DFT results

CaBi (P6_3/mmc, no. 194) was studied in HSE06, where its calculated energy gap equals 0.00 eV.

the Ag5Ga4 (100) surface (I4/mmm, no. 139) (film thickness 9.9 Å) was studied in PBEsol, where its calculated energy gap equals 0.00 eV.